DFT results

GaAs (gallium(III) arsenide), Ga-site Hf, charge +1, atom: As with 4 Ga at 2.45 to 2.46 Å, 4.7 Å from the defect
functional: r²SCAN ΔSCF
remark: such values missed their lab check; one k-point can split like atoms by about 0.3 eV
core-level As 3d binding-energy shift (relative to the perfect crystal): 0.22 eV
initial-state part of the As 3d shift (relative to the perfect crystal): 0.22 eV
final-state (screening) part of the As 3d shift (relative to the perfect crystal): 0.00 eV